Calculated properties

Q: What does ωB97X-D3(BJ) give for the reactant complex of the gas-phase protolysis Pt(acac)2 + HCl → Pt(acac)Cl + Hacac (singlet; Hacac: acetylacetone (enol), acac: acetylacetonate)?
A: The entropy change from the isolated reactants at 298 K and 1 bar is -103.2 J/(mol K) and the net charge of the first reactant fragment from Hirshfeld population analysis is 0.07 e.

Task: estimate the ωB97X-D3(BJ) result for the reactant complex of the gas-phase abstraction Ru(cymene)(chd) + H → Ru(cyclo[C(CH(CH3)2)CHCHC(CH2)CHCH])(chd) + H2 (doublet; chd: 1,3-cyclohexadiene, cymene: p-cymene).
Answer: entropy change from the isolated reactants at 298 K and 1 bar -66.2 J/(mol K), net charge of the first reactant fragment from Hirshfeld population analysis -0.02 e and fragment spin population of reactant 1 0.03

Task: estimate the ωB97X-D3(BJ) result for the reactant complex of the gas-phase oxidative addition RuCl4 + NH3 → RuH(NH2)Cl4 (singlet) (remark: a ground state's spin is unsure).
Answer: entropy change from the isolated reactants at 298 K and 1 bar -146.6 J/(mol K)

Q: What does ωB97X-D3(BJ) give for the pre-reactive complex for the protonolysis reaction ScCl3 + N2H4 → Sc(NH2NH)Cl2 + HCl in the gas phase (singlet)?
A: The entropy change from the isolated reactants at 298 K and 1 bar is -149.3 J/(mol K) and the net charge of the first reactant fragment from Hirshfeld population analysis is -0.31 e.

Task: estimate the ωB97X-D3(BJ) result for the post-reaction complex for the gas-phase ligand metathesis NbBr5 + Al(CH3)3 → Nb(CH3)Br4 + Al(CH3)2Br (singlet).
Answer: entropy change from the isolated reactants at 298 K and 1 bar -168.3 J/(mol K), r_Br–Al (extra reactant–reactant bond) 2.46 Å, Br-Al Mayer bond order (extra bond between the reactants) 0.53 and net charge of the first reactant fragment from Hirshfeld population analysis 0.07 e

Task: estimate the ωB97X-D3(BJ) result for an intermediate of the gas-phase reaction CoCp(CO)2 + Si(CH3)(OSiH3)3 → Co(CH3)(CO)2 + Si(OSiH3)3(cyclo[CHCHCHCHCH]) (singlet, whose only reacting bonds are the old Co-C and the new Co-C; second reactant: a molecular model of a methyl; surface modeled: a low-k organosilicate).
Answer: entropy change from the isolated reactants at 298 K and 1 bar -201.2 J/(mol K), r_Co–Si (extra reactant–reactant bond) 2.16 Å, Co-Si Mayer bond order (extra bond between the reactants) 0.82 and net charge of the first reactant fragment from Hirshfeld population analysis 0.15 e

Task: estimate the ωB97X-D3(BJ) result for the reactant complex of the gas-phase reaction MoH2Cp2 + Si(O)(OSiH3)2 → MoH(OSiH(OSiH3)2)Cp2 (singlet; second reactant: a molecular model of a silanone, which is an Si=O; surface modeled: silica).
Answer: entropy change from the isolated reactants at 298 K and 1 bar -206.3 J/(mol K), r_Mo–Si (extra reactant–reactant bond) 2.70 Å, Mo-Si Mayer bond order (extra bond between the reactants) 0.48 and net charge of the first reactant fragment from Hirshfeld population analysis 0.61 e

Q: What does ωB97X-D3(BJ) give for the product complex (PC) for the abstraction WO2Cl2(g) + SiH3(g) → WO2Cl(g) + SiH3Cl(g) (doublet)?
A: The entropy change from the isolated reactants at 298 K and 1 bar is -136.3 J/(mol K), the net charge of the first reactant fragment from Hirshfeld population analysis is -0.22 e and the fragment spin population of reactant 1 is 0.97.

Q: What does ωB97X-D3(BJ) give for the pre-reaction complex of the gas-phase ligand exchange PtF6 + AlH3 → PtHF5 + AlH2F (triplet)?
A: The entropy change from the isolated reactants at 298 K and 1 bar is -116.4 J/(mol K), the r_F–Al (extra reactant–reactant bond) is 1.90 Å, the F-Al Mayer bond order (extra bond between the reactants) is 0.52, the net charge of the first reactant fragment from Hirshfeld population analysis is -0.17 e and the fragment spin population of reactant 1 is 1.04.

Q: What does ωB97X-D3(BJ) give for the product complex of the gas-phase protolysis Ni(CH2CHCH2)Cp + CH3OH → Ni(CH2CHCH2)(CH3O) + CpH (singlet)?
A: The entropy change from the isolated reactants at 298 K and 1 bar is -159.7 J/(mol K) and the net charge of the first reactant fragment from Hirshfeld population analysis is 0.27 e.

Q: What does ωB97X-D3(BJ) give for the pre-reaction complex of the gas-phase ligand exchange In(CH3)3 + Al(CH3)2Cl → In(CH3)2Cl + Al(CH3)3 (singlet)?
A: The entropy change from the isolated reactants at 298 K and 1 bar is -204.7 J/(mol K), the r_In–Al (extra reactant–reactant bond) is 2.72 Å, the In-Al Mayer bond order (extra bond between the reactants) is 0.18, the r_In–C (extra reactant–reactant bond) is 2.41 Å, the In-C Mayer bond order (extra bond between the reactants) is 0.42 and the net charge of the first reactant fragment from Hirshfeld population analysis is 0.16 e.

Task: estimate the ωB97X-D3(BJ) result for the reactant complex of the gas-phase reaction Ti(N(CH3)2)4 + SiH(NH2)3 → TiH(N(CH3)2)3 + Si(NH2)3(N(CH3)2) (singlet; second reactant: a molecular model of a hydride on nitride; surface modeled: silicon nitride).
Answer: entropy change from the isolated reactants at 298 K and 1 bar -241.4 J/(mol K), r_Ti–N (extra reactant–reactant bond) 2.37 Å, Ti-N Mayer bond order (extra bond between the reactants) 0.32, r_Ti–Si (extra reactant–reactant bond) 2.75 Å, Ti-Si Mayer bond order (extra bond between the reactants) 0.22 and net charge of the first reactant fragment from Hirshfeld population analysis -0.02 e

Q: What does ωB97X-D3(BJ) give for the product complex of the gas-phase protolysis Ir(acac)(CO)2 + HI → IrI(CO)2 + Hacac (singlet; Hacac: acetylacetone (enol), acac: acetylacetonate)?
A: The entropy change from the isolated reactants at 298 K and 1 bar is -129.5 J/(mol K) and the net charge of the first reactant fragment from Hirshfeld population analysis is 0.12 e.

Task: estimate the ωB97X-D3(BJ) result for the reactant complex of the gas-phase reaction Si(CH3)3(OCH3) + Si(OH)(OSiH3)3 → Si(OH)(CH3)3 + Si(OCH3)(OSiH3)3 (singlet; second reactant: a molecular model of a lone silanol; surface modeled: silica).
Answer: entropy change from the isolated reactants at 298 K and 1 bar -195.1 J/(mol K) and net charge of the first reactant fragment from Hirshfeld population analysis 0.12 e

Task: estimate the ωB97X-D3(BJ) result for the post-reaction complex for the gas-phase ligand metathesis HfCl4 + Zn(C2H5)2 → Hf(C2H5)Cl3 + Zn(C2H5)Cl (singlet).
Answer: entropy change from the isolated reactants at 298 K and 1 bar -151.6 J/(mol K), r_Cl–Zn (extra reactant–reactant bond) 2.35 Å, Cl-Zn Mayer bond order (extra bond between the reactants) 0.50 and net charge of the first reactant fragment from Hirshfeld population analysis -0.14 e

Q: What does ωB97X-D3(BJ) give for the product complex of the gas-phase silylation Pt(CH3)3Cp + SiH4 → Pt(SiH3)(CH3)3 + CpH (singlet)?
A: The entropy change from the isolated reactants at 298 K and 1 bar is -167.2 J/(mol K), the r_C–Si (extra reactant–reactant bond) is 2.25 Å, the C-Si Mayer bond order (extra bond between the reactants) is 0.53 and the net charge of the first reactant fragment from Hirshfeld population analysis is 0.01 e.